Simulation summary

| Formula | Symmetry | Method | Result |
|---|---|---|---|
| C7H7MgNO6 | C2/c | r2SCAN+SOC | valence spin splitting 0.00 meV; valence spin splitting coefficient α 0.00 eV Å; conduction spin splitting 0.00 meV; conduction spin splitting coefficient α 0.00 eV Å |
| NaSeO2Br | P21/m | r2SCAN+SOC | valence spin splitting 0.00 meV; valence spin splitting coefficient α 0.00 eV Å; conduction spin splitting 0.00 meV; conduction spin splitting coefficient α 0.00 eV Å |
| KTlZn2Cl8 | C2/m | r2SCAN+SOC | valence spin splitting 0.00 meV; valence spin splitting coefficient α 0.00 eV Å; conduction spin splitting 0.00 meV; conduction spin splitting coefficient α 0.00 eV Å |
| LiGe2N3 | Cmc21, #36 | r2SCAN+SOC | valence spin splitting 3 meV; conduction spin splitting 0.00 meV |
| C10H11NOS | P-1, #2 | r2SCAN+SOC | valence spin splitting 0.00 meV; valence spin splitting coefficient α 0.00 eV Å; conduction spin splitting 0.00 meV; conduction spin splitting coefficient α 0.00 eV Å |
| orthorhombic SiSe2 | Ibam, #72 | r2SCAN+SOC | valence spin splitting 0.00 meV; valence spin splitting coefficient α 0.00 eV Å; conduction spin splitting 0.00 meV; conduction spin splitting coefficient α 0.00 eV Å |
| Rb2HfI5Br | I4mm, #107 | r2SCAN+SOC | valence spin splitting 0.00 meV; valence spin splitting coefficient α 0.10 eV Å; conduction spin splitting 0.00 meV |
| ZnTiN2 | P3m1 | r2SCAN+SOC | valence spin splitting 0.00 meV; conduction spin splitting 0.00 meV |
| Na3BiHg2O6 | C2/m | r2SCAN+SOC | valence spin splitting 0.00 meV; valence spin splitting coefficient α 0.00 eV Å; conduction spin splitting 0.00 meV; conduction spin splitting coefficient α 0.00 eV Å |
| SrYAl3O7 | Cmm2, #35 | r2SCAN+SOC | valence spin splitting 2 meV; conduction spin splitting 0.00 meV |
| C5HBrClN3S | P21/c | r2SCAN+SOC | valence spin splitting 0.00 meV; valence spin splitting coefficient α 0.00 eV Å; conduction spin splitting 0.00 meV; conduction spin splitting coefficient α 0.00 eV Å |
| Sr2Cu2TeSeF2 | P4mm, #99 | r2SCAN+SOC | valence spin splitting 0.00 meV; valence spin splitting coefficient α 0.05 eV Å; conduction spin splitting 0.00 meV |
| Cs2Ti(BO3)2 | R-3m, #166 | r2SCAN+SOC | valence spin splitting 0.00 meV; valence spin splitting coefficient α 0.00 eV Å; conduction spin splitting 0.00 meV; conduction spin splitting coefficient α 0.00 eV Å |
| C7H9AgF4O4S2 | P-1 | r2SCAN+SOC | valence spin splitting 0.00 meV; valence spin splitting coefficient α 0.00 eV Å; conduction spin splitting 0.00 meV; conduction spin splitting coefficient α 0.00 eV Å |
| Ac2(CN2)NI | Cmmm, #65 | r2SCAN+SOC | valence spin splitting 0.00 meV; valence spin splitting coefficient α 0.00 eV Å; conduction spin splitting 0.00 meV; conduction spin splitting coefficient α 0.00 eV Å |
| C13H14O3S | P-1, #2 | r2SCAN+SOC | valence spin splitting 0.00 meV; valence spin splitting coefficient α 0.00 eV Å; conduction spin splitting 0.00 meV; conduction spin splitting coefficient α 0.00 eV Å |